Formula, System, Theory, Remark, C_Q(⁷⁵As) [MHz]
zincblende GaAs, "(V_Ga–O_As) defect complex, charge -1, spin 1/2, about Cs symmetry, nucleus: As with 4 Ga at 2.45 to 2.47 Å, 4.16 Å from the atom with the most spin, mean of 2 alike, the higher in isotropic coupling's size of 2 such", r2SCAN on HSE06 geometries, "rough, as it's sensitive to the k-mesh", -6.12